Calculated properties

PBEsol predicts that La2ZnBi4 in P-4m2 has a logarithmic average phonon frequency ω_log with spin-orbit coupling of 8.6 meV and an electron–phonon coupling constant times mean square phonon energy, including spin–orbit coupling of 38 meV².